Calculated properties

PBEsol ΔSCF on r2SCAN+rVV10 geometries predicts that a surface Zn atom (bonded to 3 O, and to N of the adsorbate; 1.3 Å below the adsorbate-free surface's top heavy atom; one of 3 alike) beside the adsorbed product of the step OH* + N2H4 → NHNH2* + H2O on hydroxylated wurtzite ZnO(0001) with a bridging OH density of 5.6 × 10¹⁴ cm⁻² (0.92 nm⁻² coverage) (remark: the slab has an unscreened polarization field; the slab's own field lowers the top's lines by roughly 0.2 eV against the substrate's; the product may have lower forms) has a core-level Zn 2p3/2 binding-energy shift (relative to the substrate's own line) of 0.15 eV.